Simulation summary

BiO3Sc(100) (Pnma), 5.8-Å-thick slab / DFT (PBEsol) / electron affinity: 3.02 eV
RbGeO6I (P312), (11-20) surface, 5.1 Å film / HSE06 hybrid DFT / electron affinity: 3.78 eV